First-principles data

| compound | case | method | remark | result |
|---|---|---|---|---|
| oxygen vacancy near the HfSiO4/Si(001) interface | depth 7.4 Å in the amorphous HfSiO4 from interface 2, the bottom (001) face of Si against HfSiO4, site with 1 Hf + 1 Si neighbours | TASK | one site in one model; one charge is only metastable; the same calculation in HSE06 missed its lab check | Et − Ev (+1/0), Si -0.15 eV |
| Si vacancy near the interface of SiO2 on Si(001) under 1.5% biaxial tension | depth 2.1 Å in Si (interface 1), site coordinated by 4 Si | TASK | one site in one model; the defect moves or rebonds away from this site; includes a wider rearrangement of the stack; its rebonding leaves an atom further out short of a bond; the same calculation in HSE06 missed its lab check | Et − Ev (0/-1), Si 0.28 eV |
| Si vacancy with added 3 H near the interface of Si4O5N2 on Si(001) | in the silicon, 1.0 Å away from interface 1 | TASK | one site in one model; one charge is only metastable; the same calculation in HSE06 missed its lab check | Et − Ev (+2/+1), Si -1.59 eV |